Computed values

At the HSE06 at r²SCAN's lattice level, F_O-H_i in tetragonal stannous oxide (charge 0, C2 but nearly C2v symmetry) shows a ⟨d(H–Sn)⟩ over 2 Sn neighbors of the defect H of 1.935 angstrom and a ⟨d(F–Sn)⟩ over 2 Sn neighbors of the defect F of 2.146 angstrom.